HgCd₂MgTe₄ (P3m1, #156) was studied in PET-OMat-S (machine-learned potential), where its frequency of the lowest Γ-point optical mode (negative values denote imaginary frequencies) equals 20.41 cm-1. Within PET-OMat-S (machine-learned potential), AlGaAsSb (Pmc2₁, #26) is found to have a frequency of the lowest Γ-point optical mode (negative values denote imaginary frequencies) of 49.02 cm-1. Within r2SCAN+D3(BJ), paraelectric thiourea (CH₄N₂S) (under an applied pressure of 3 GPa) is found to have a frequency of the lowest Γ-point optical mode (negative values denote imaginary frequencies) of 25.65 cm-1. Al₄InN₂P₃ (I4̄m2, #119) was studied in MACE-MPA-0 (machine-learned potential), where its frequency of the lowest Γ-point optical mode (negative values denote imaginary frequencies) equals 62.67 cm-1. Within PET-OMat-S (machine-learned potential), Fe₄Pd₃Pt (I4/mmm, #139) is found to have a frequency of the lowest Γ-point optical mode (negative values denote imaginary frequencies) of 109.1 cm-1. Within SevenNet-l3i5 (machine-learned potential), BiNi₆Sc (P4/mmm, #123) is found to have a frequency of the lowest Γ-point optical mode (negative values denote imaginary frequencies) of 76.15 cm-1. C₈H₆Se₂ (P2₁/c, #14) (under an applied pressure of 3 GPa) was studied in rVV10, where its frequency of the lowest Γ-point optical mode (negative values denote imaginary frequencies) equals 46.81 cm-1. Within PET-MAD-S 1.6 (machine-learned potential), Ag₃RhCa₄ (R3̄m, #166) is found to have a frequency of the lowest Γ-point optical mode (negative values denote imaginary frequencies) of 54.09 cm-1. Within PET-MAD-S 1.6 (machine-learned potential), Al₄NP₂Sb (Pmm2, #25) is found to have a frequency of the lowest Γ-point optical mode (negative values denote imaginary frequencies) of 76.64 cm-1. Within MACE-MPA-0 (machine-learned potential), GaNb₆Ti (Amm2, #38) is found to have a frequency of the lowest Γ-point optical mode (negative values denote imaginary frequencies) of 104.2 cm-1. Ni₃Ba₂O₅ (Cmmm, #65) was studied in PET-OMat-S (machine-learned potential) (remark: doubtful: it relaxed to a cell whose proportions differ from the given one's by over 8%), where its frequency of the lowest Γ-point optical mode (negative values denote imaginary frequencies) equals 27.12 cm-1. C₆H₆Br₂N₂O (P1̄, #2) was studied in rVV10, where its frequency of the lowest Γ-point optical mode (negative values denote imaginary frequencies) equals 39.05 cm-1. Within PET-OMat-S (machine-learned potential), Bi₄In₂CuAg (P3m1, #156) is found to have a frequency of the lowest Γ-point optical mode (negative values denote imaginary frequencies) of 25.40 cm-1. Within MACE-MPA-0+D3(BJ) (machine-learned potential), C₁₃H₉NSe (P2₁2₁2₁, #19) (remark: doubtful: it relaxed to a cell whose proportions differ from the given one's by over 8%) is found to have a frequency of the lowest Γ-point optical mode (negative values denote imaginary frequencies) of 20.93 cm-1. Ta₂AlYO₈ (I4̄, #82) was studied in MACE-MPA-0 (machine-learned potential), where its frequency of the lowest Γ-point optical mode (negative values denote imaginary frequencies) equals 69.26 cm-1. Within MACE-MPA-0 (machine-learned potential), SnGe₁₁Si₂ (R3m, #160) is found to have a frequency of the lowest Γ-point optical mode (negative values denote imaginary frequencies) of 33.67 cm-1.